First-principles data

1. Pt4ZnGa4Si3 in P-42m: DFT-r2SCAN density 10.00 g/cm^3, decomposition energy ΔE_d (compound minus competing phases) 3 meV/atom, cohesive energy 4.69 eV per atom, DOS at E_F 0.39 per eV per atom
2. GaCo35Y11CeB24 in Amm2: DFT-r2SCAN formation enthalpy -0.39 eV per atom
3. Ca2IrGe3 in P6/mmm: DFT-PBEsol volume per atom 21.5 Å^3/atom
4. cobalt osmium silicide (CoOs3Si4) in R3: DFT-r2SCAN K_0 234 GPa